First-principles data

Compound	Symmetry	Case	Functional	Shear modulus (at small strain) [GPa]
Au	Fm3̄m, No. 225	in shear on (111) along [11-2], other stresses relaxed	r²SCAN	12.5
SiC	F-43m	in shear on (111) along [11-2], other stresses relaxed	r²SCAN	166
Si	Fd-3m	in shear on (001) along [100], other stresses relaxed	r²SCAN	83
Ge	Fd-3m	in shear on (111) along [11-2], other stresses relaxed	r²SCAN	46
TiSi₂	Fddd, No. 70	C54 structure, axes b < a < c, in shear on (011) along [0-11], other stresses relaxed	r²SCAN	141